An O atom (bonded to 1 In, 1 Ga and 2 Zn; 2.98 Å from the defect) at an O vacancy holding one H (charge +1; as H on metal; the missing O was bonded to 1 In, 1 Ga and 2 Zn; nearest metals Zn at 1.7 Å, Zn at 1.9 Å, Ga at 2.2 Å, In at 2.5 Å and Zn at 3.1 Å) in a-InGaZnO$_{4}$ (low density, 4.75 g/cc) was studied in HSE06 on r2SCAN geometries (remark: such values missed their lab check; a learned potential made the glass), where its quadrupole coupling C_Q of ¹⁷O equals 3.11 MHz.